- CdBe4S2Se3 (space group Imm2): r²SCAN+D4 (remark: doubtful: it includes the strain energy of another functional's geometry) formation enthalpy -0.98 eV/atom
- tetragonal TaVSi₂As₂ (space group P4mm, No. 99): r²SCAN+SOC mean atomic volume 15.2 Å³ per atom
- tetragonal AuGaSnS₄ (space group I4̄, No. 82): DFT (PBEsol) (remark: doubtful) static relative permittivity 13.9
- trigonal CsK₂YNb₂O₈ (space group P3̄m1, No. 164): SevenNet-l3i5 (machine-learned potential) formation enthalpy -2.58 eV/atom
- orthorhombic TiHf₃B₄ (space group Pmm2, No. 25): PET-OMAD-S (machine-learned potential) wavenumber of the lowest-lying optical phonon at the Brillouin zone centre (negative if imaginary) 105.6 cm^-1
- cubic GaVO₄ (space group Fd3̄m, No. 227): DFT (PBEsol) hole effective mass mh* harmonically averaged over directions 1.855 m_e, isotropic shear modulus μ (Hill approximation) 42.05 GPa, Hill Young's modulus EH 117.4 GPa, polycrystalline Poisson's ratio ν (Hill average) 0.396
- hexagonal WN₂ (space group P6̄m2, No. 187), +2.4% biaxial (101̄0) strain at constant perpendicular cell length: DFT (r2SCAN) strain energy Es 32.92 meV/atom, average in-plane stress (σxx + σyy)/2 (tensile > 0) 21.79 GPa
- orthorhombic BiF₃ (space group Cmcm, No. 63): DFT (LDA) theoretical bandgap energy 4.66 eV
- GaBr2I (space group P-1): DFT (LDA) effective mass of electrons 0.75 m_e
- YInSe2 (space group R3m): hybrid DFT (HSE06) theoretical bandgap energy 1.13 eV
- orthorhombic PbSi₃CGe₃ (space group Amm2, No. 38): HSE12s theoretical bandgap energy 0.00 eV
- hexagonal In₃PAs₂ (space group P6₃mc, No. 186): DFT (PBEsol) elastic tensor component C44 22.33 GPa, polycrystalline Poisson's ratio ν (Hill average) 0.299, estimated Vickers hardness (empirical correlation) 4.069 GPa, longitudinal sound speed in the polycrystalline material 4.197 km s⁻¹, isotropic aggregate VS 2.248 km s⁻¹, θD from elastic constants 248.3 K